Computed values

Calculations on the aqueous oxidation of the Si-Si bond of SiHF2-SiH3 (a cluster model of silicon) by HO2⁻ (3 further explicit waters, etchant at 1 mol/L, a second alternative to the lowest path found, multistep oxidation) with PBE0-D3(BJ)/SMD//B3LYP-D4 (remark: this method missed its lab check; rough, as a constrained structure stands in for a saddle) yield a Gibbs free energy barrier at 25 °C (largest rise from the reactants or any preceding minimum) of 27.2 kJ mol⁻¹.

Calculations on the gas-phase insertion WBr5 + SiHCl → W(SiHBrCl)Br4 with ωB97X-D3(BJ) (remark: the bond is only partly broken in the product) yield a partial charge on the product's tungsten atom (Hirshfeld scheme) of 0.26 e and a partial charge on the product's silicon atom (Hirshfeld scheme) of 0.22 e.

With PBEsol ΔSCF on r2SCAN+rVV10 geometries, we obtain for an N atom (bonded to C and W, and to Ti of the surface) of intact adsorbed W(NtBu)2(NMe2)2 on bare (001) surface of C54-TiSi2 (0.64 nm⁻² coverage) (remark: not checked against measurements; the thin slab distorts; the surface is metastable, as it has a lower form; partly dissociated, with a bond stretched by over 18%; a bond of the surface opens) a core-level N 1s binding-energy shift (relative to N bonded to C and W in gaseous W(NtBu)2(NMe2)2, after adding the adsorbate-free surface's work function) of -1.78 eV.

Calculations on the aqueous equilibrium [Zr(H2PO4)(OH)(H2O)6]²⁺ ⇌ [Zr(HPO4)(OH)(H2O)4]⁺ + 2 H2O + H⁺ (ligand, in any protonation state: phosphate) with ωB97M-V/SMD//B3LYP-D4 with no outer waters and a literature proton hydration energy (remark: this method missed its lab check; the method's mean absolute error on like measurements is 4.1 log units) yield a −log Ka at 25 °C of -6.6 and a standard free energy of reaction (ΔG°_r, 25 °C) of -37.4 kJ mol⁻¹.

With r2SCAN+rVV10, we obtain for a tetragonal PbZr0.5Ti0.5O3(001) thin film (space group P4mm) with vanadium (001) top and bottom electrodes shorted together (16 cation planes thick, ending in (Zr,Ti)O2 below and PbO above, ordered alloy, bcc V strained to fit the film, single domain, polarized away from the top interface, planes counted from the interface that the polarization points away from) (remark: not checked against measurements; the electrode is strained by up to 5.3%; an interface reacted) an out-of-plane polar cation–anion displacement δz in cation plane 1 of 2.03 Å, an out-of-plane polar cation–anion displacement δz in cation plane 2 of 0.35 Å, an out-of-plane polar cation–anion displacement δz in cation plane 3 of 0.37 Å, an out-of-plane polar cation–anion displacement δz in cation plane 4 of 0.31 Å, an out-of-plane polar cation–anion displacement δz in cation plane 5 of 0.39 Å and an out-of-plane polar cation–anion displacement δz in cation plane 6 of 0.30 Å.

With DD-r2SCAN, we obtain for the v(O)–W(Hf) pair in monoclinic HfO2 (O sublattice position coordinated by 3 Hf atoms, mean separation 2.08 Å, total spin magnetization 1 μB (charge state +3), 2 μB (charge state +2)) (remark: the spin is unsure; the pair isn't bound at some charges) a triple donor level (3+/2+) above Ev of 3.22 eV and a triple donor level (3+/2+) below Ec of 3.36 eV.

With r2SCAN+rVV10, we obtain for a zero-bias junction of w-ZnO(0001) with Ti-terminated TiN(111) on both sides (8 cation planes thick, rock-salt TiN strained to fit the film, single domain, planes counted from the interface that the polarization points away from) (remark: not checked against measurements; an interface reacted) a mean cation Bader charge q_Bader in cation plane 7 of 1.14 e and a mean cation Bader charge q_Bader in cation plane 8 of 0.26 e.

With DD-r2SCAN, we obtain for Zr on Ga's site next to a vacancy of Ga in β-Ga2O3 (C2/m) (on the Ga site with 4 O neighbours at a mean 1.84 Å and the Ga site with 4 O neighbours at a mean 1.84 Å, net spin 1 μB at charge +1 and 2 μB at charge 0, in a metastable form at charge +1) (remark: it has rearranged away from the named sites; one charge is never the lowest (negative U); may be a broken-symmetry spin state; its two charges lie on unlike sites; such values missed their lab check) a vertical emission energy for radiative capture of an electron by the defect in charge state +1 of 2.96 eV.

With r2SCAN ΔSCF on r2SCAN+rVV10 geometries, we obtain for a Cl atom (bonded to Zr of the surface) of reacted SiMe3Cl (split into C3H9Si (on O) and Cl (on Zr)) on fluorinated m-ZrO2(001) with 7.5 bridging F/nm² (0.93 nm⁻² coverage) (remark: not checked against measurements; other products may be lower) a shift in chlorine 2p3/2 binding energy from that of chlorine bonded to silicon in trimethylchlorosilane (TMCS) vapor of -1.88 eV, an initial-state part of the Cl 2p3/2 shift (relative to Cl bonded to Si in gaseous SiMe3Cl) of -0.25 eV and a final-state (screening) part of the Cl 2p3/2 shift (relative to Cl bonded to Si in gaseous SiMe3Cl) of -1.63 eV.

Calculations on the etch step (*Si)(*SiH)2Si(NH2) + HF(g) → (*Si)(*SiH)SiF(NH2) + *SiH2 (HF breaking the Si-Si chain bond) on (110) surface of silicon with every outermost atom terminated by a single hydrogen atom (lateral cell size: 1.25 nm²) with rev-vdW-DF2//r2SCAN+rVV10 (remark: r2SCAN+rVV10 missed its lab check on barriers) yield a barrier height ΔE‡ above the adsorbed pre-reaction complex of 1.93 eV, a barrier height relative to the separated reactants of 1.41 eV and a back-reaction barrier of 1.42 eV.

Calculations on the gas-phase protolysis Ru(CH2CHCH2)2(cod) + N2H4 → Ru(CH2CHCH2)(NH2NH)(cod) + CH3CHCH2 (cod: 1,5-cyclooctadiene) with PW6B95-D3(BJ)//ωB97X-D3(BJ) (remark: the same calculation in ωB97M-V missed its lab check on transition metals' reaction enthalpies) yield an enthalpy of reaction at 298 K of 16.4 kJ mol⁻¹.

Calculations on Ru substituting for Co at the coincidence interface of Si-terminated CoSi2(111) with N-terminated WC-type TaN(0001) (one solute atom per 0.86 nm², matched at 7:12 surface cells, rotated by 10.9°, TaN strained by -2.2% and -2.2%) with PBEsol (remark: not checked against measurements; an idealized interface, with no sites tried inside the TaN; a lower structure may exist; the clean interface may be only metastable) yield a ΔE_seg for the lowest-energy segregation site, bulk CoSi2 substitutional reference (negative = attractive) of -1.08 eV.

Calculations on the elementary step SiHCl3* → SiHCl2* + Cl* on NiSi2(111) (Si termination) with PF3 pre-adsorbed at 1.7 per nm² (periodic surface cell of 1.15 square nanometres) with RPBE//rev-vdW-DF2 (remark: DFT didn't follow the whole path; it binds differently on the clean surface) yield a ΔEa,app (covered − clean), with gas-phase reference states of -0.13 eV.

With r2SCAN, we obtain for vacant O site near the boundary between Al2O3 and Al0.25Ga0.75N(0001) (1.7 Å into the amorphous Al2O3 from interface 2, the N face, (000-1), of Al0.25Ga0.75N against Al2O3, total charge +1, reaction: H in the O vacancy → the vacancy + H on a nearby anion) (remark: one path at one site in one model; a higher saddle may be missing; the products have a lower arrangement; not checked against measurements) a back-reaction barrier, Eb,rev of 0.75 eV.

With a mean-field microkinetic model on optB88-vdW//rev-vdW-DF2 (worse than guessing on published processes), we obtain for thermal atomic layer deposition of Ru on Ru(0001) using Ru(hfac)2(CO)2 followed by H2 (doses: 10 Pa for 2 s then 100 Pa for 10 s, with 5 s purges, hfac: hexafluoroacetylacetonate) (remark: this model missed its lab check; the model has no sink for the precursor's carbon, so any that stays limits growth; no growth of Ru, with solid C favoured; that may be false, as this functional puts deposition too far uphill) a net areal density of Ru atoms added per cycle at 100 °C of 0.043 atoms/nm².

Calculations on vacancy-compensated Mg-doped ZrO2 (monoclinic, P21/c) with 6.25% Mg on cation sites and 3.12% vacancies on O sites (+2% biaxial strain relative to the polar phase's (001) plane, lowest-energy orientation for this phase, one Zr30Mg2O62 SQS cell) with HSE06 on r2SCAN+rVV10 geometries (remark: not checked against measurements) yield a highest occupied electronic level measured from that of the polar Pca2_1 film, with energies lined up at the anions of -0.04 eV and a conduction band edge relative to that of the polar Pca21 film, with levels aligned at the anions of -0.12 eV.

Calculations on the reaction in water in which HF, acting with H3PO4, cleaves the Si–O bond of a SiF3-OSiH3 cluster used to model SiO2 (3 extra explicit H2O, [preassociated etchant] = 1 M, associative mechanism) with ωB97M-V/SMD//B3LYP-D4 (remark: this method missed its lab check) yield a ΔG of the first intermediate (adduct) vs. separated reactants at 25 °C of -2.8 kJ mol⁻¹.

With RPBE + harmonic transition-state theory on rescaled rev-vdW-DF2 geometries and vibrations, we obtain for outward diffusion of O at the Si-terminated ZrSi2(021) surface (axes c < a < b, the most weakly bound atom of an adsorbed layer of 4.9 O atoms/nm² (3 per cell), with the others left on the surface, from its most stable site 2.58 to 5.16 Å deep to that up to 2.58 Å deep) (remark: not checked against measurements) a log₁₀ k (T = 200 °C, k in s⁻¹) of 7.7, a log₁₀ k (T = 300 °C, k in s⁻¹) of 8.6 and a log₁₀ k (T = 400 °C, k in s⁻¹) of 9.2.

With harmonic transition-state theory on rev-vdW-DF2, we obtain for the reaction Co(iPr-dad)2* → Co(CH3CH(CH3)NCHCNCH(CH3)CH3)(iPr-dad)* + H* on Co/Si-terminated CoSi(100) precovered with 0.6 iPr-dad per nm² (1.56 nm² cell, iPr-dad: 1,4-diisopropyl-1,4-diazabutadiene) (remark: this method missed its lab check on clean surfaces' barriers; any barrier to entering the layer is left out; may be too fast, as any rise to the separated fragments isn't counted) a log10 of the reactive sticking coefficient at 300 °C, neglecting site blocking by the layer of 0.0.

Calculations on the encounter complex in the gas-phase protolytic reaction of Ti(CH3O)2I2 with CH3OH yielding Ti(CH3O)3I and HI (spin multiplicity 1) with PBE0-D3(BJ)//ωB97X-D3(BJ) (remark: not checked against measurements) yield an enthalpy at 298 K with respect to the infinitely separated reactants of -52.8 kJ mol⁻¹.

With LAK on r2SCAN geometries, we obtain for an O atom (bonded to 2 Ga and 1 Zn at 1.82 to 2.03 Å) in amorphous Ga-Zn oxide (Ga:Zn = 5:1) (defect-free, quenched sample 8) (remark: such values missed their lab check; a learned potential made the glass) a ¹⁷O NMR quadrupolar coupling parameter C_Q of 5.35 MHz.

Calculations on Pt(i) in ordered Ga0.125Al0.875N (Cm, #8) (ordered alloy) with DD-RSH-CAM (remark: a lower state may be missing; not converged with the cell's size; this method missed its lab check on levels) yield a zero-phonon line energy E_ZPL for capture of an electron by the defect with charge +1 of 3.73 eV, a relaxation energy for electron capture in charge state +1 of 1.24 eV, a photoluminescence peak energy for radiative recombination of a conduction-band electron with the defect in charge state +1 of 2.49 eV and a PL FWHM (300 K, electron capture, initial charge +1) of 0.70 eV.

Calculations on the etch step (*NH)2(*O)SiF + HF(g) + H2O(g) → (*NH)(*O)SiF2 + *NH2 + H2O(g) (HF breaking the Si-N back bond, with H2O as the proton's relay) on amorphous Si2N2O with 1.7 × 10¹⁴ NH2/cm², 3.4 × 10¹⁴ OH/cm² and 3.4 × 10¹⁴ NH/cm² (starting coordination of the Si site: 1 F at 1.59 Å + 1 O at 1.64 Å + 2 N at 1.69, 1.71 Å, scissile bond 1.71 Å, A_cell = 1.18 nm²) with r2SCAN+rVV10 (remark: this method missed its lab check on barriers; a higher saddle may lie on the way; a proton is already shared or passed in the adsorbed state; its edge-sharing tetrahedra may be unusually reactive; one patch of a glass that a learned potential made; one site of one small amorphous model; the surface is metastable, as it has a lower form) yield a barrier height ΔE‡ above the adsorbed pre-reaction complex of 1.21 eV.

With r2SCAN, we obtain for polar orthorhombic (Pca21) ZrO2 with N on 3.12% of the anion sites and compensating vacancies on 1.56% of the O sites ((111) film at +2% biaxial strain, Zr32O61N2 cell, uniform polarization reversal through the tetragonal structure) (remark: not checked against measurements; the tetragonal structure is distorted) an E_reversed − E_initial (dopants fixed in place) of 5.7 meV per formula unit and a spontaneous polarization Ps (half the switched charge along c) of 41.1 μC/cm².

With r2SCAN, we obtain for Pd(C) in MoC (P-6m2, #187) a net Bader charge of palladium of -0.54 e, a magnetic moment on the Pd atom of 0 μB, a V_rel of 14.1 Å^3, a shortest palladium-molybdenum distance of 2.38 Å and a shortest palladium-carbon distance of 2.80 Å.

Calculations on outward diffusion of hydrogen at the Ni-terminated δ-Ni2Si(100) surface (axes b < a < c, weakest-bound atom of a 9.6 H atoms/nm² adlayer (5 per cell), rest left on the surface, from its most stable site within 2.15 Å below the surface to its most stable surface site) with rev-vdW-DF2 (remark: not checked against measurements) yield an overall activation barrier Ea (not ZPE-corrected) of 0.38 eV, a ΔE_ZPE (transition state minus initial state) of 0.02 eV and a prefactor of the rate constant at 300 °C of 7.6e+12 s⁻¹.

Calculations on an interstitial H defect in the near-interface region of an amorphous SiO2/monolayer MoS2 stack (0.4 Å inside 1L MoS2 from interface #1, 1 O neighbours at charge +1, 1 S neighbours at charge -1) with r2SCAN+rVV10 (remark: one site in one model; includes a wider rearrangement of the stack; its depth differs with its charge; the same calculation in HSE06 missed its lab check) yield an effective U for charge state 0 of 0.04 eV.

Calculations on an O atom (bonded to 4 Zn at 1.96 to 2.04 Å) in amorphous phase of In-Ga-Zn-O with 1:3:6 cation stoichiometry (melt-quench model no. 5, without defects) with LAK on r2SCAN geometries (remark: such values missed their lab check; a learned potential made the glass) yield a ¹⁷O NMR quadrupolar coupling parameter C_Q of -2.18 MHz.

Calculations on Pbcn-phase HfO2 with Sc substituting 6.25% of the cations, compensated by O vacancies at 1.56% of O sites (-1% biaxial strain relative to the polar phase's (001) plane, lowest-energy orientation for this phase, one Hf30Sc2O63 SQS cell) with HSE06 on r2SCAN+rVV10 geometries (remark: not checked against measurements) yield a highest occupied electronic level measured from that of the polar Pca2_1 film, with energies lined up at the anions of -0.41 eV and a conduction band edge relative to that of the polar Pca21 film, with levels aligned at the anions of -0.02 eV.

With transition-state theory on r2SCAN+rVV10, we obtain for one Se atom on free-standing graphene bearing a 21.8° tilt boundary built from pentagons and heptagons (remark: not checked against measurements; bonds of the sheet break open; the atom probably desorbs more easily than it passes; rough, by a factor of ten or more; no tunnelling) a common logarithm of the rate per second of passage over the barrier through the sheet, from where it lands, at 25 °C of -106.0, a log10 of the attempt frequency in s⁻¹ for penetrating the sheet from the landing site, 25 °C of 11.7, a common logarithm of the rate per second of passage over the barrier through the sheet, from where it lands, at 400 °C of -40.4 and a log10 of the attempt frequency in s⁻¹ for penetrating the sheet from the landing site, 400 °C of 11.8.

With r2SCAN+rVV10, we obtain for Hf0.5Zr0.5O2 + 6.25 at.% Sr + 6.25 at.% W (cation basis), orthorhombic Pbca, antipolar (zero stress, one Hf14Zr14Sr2W2O64 special quasirandom structure (SQS)) (remark: not checked against measurements) a pseudocubic lattice parameter, shortest axis of 5.042 Å, a median of the three pseudocubic lattice parameters of 5.096 Å and a largest of the three pseudocubic cell lengths of 5.247 Å.

With HSE06 on r2SCAN+rVV10 geometries, we obtain for a proton bound to O at the head-to-tail 90° domain wall on (011) in polar orthorhombic (Pca21) Hf0.5Zr0.5O2 (a twin that exchanges b and c, by the operation (a,c,b), cations ordered in planes that alternate along a, charge +1, defect at (0.25, 0.75, 0.75) of the non-polar parent's cell, 3-fold O site, one defect per 75 Å² of wall) (remark: not checked against measurements; the periodic cell distorts the wall's potential step; the wall slides freely from some places; the wall is held partway through a step, so it depends on the defects' spacing; uncorrected for its images' field, which can attract the wall) a binding energy of the defect to the domain wall, positive for attraction of 0.243 eV.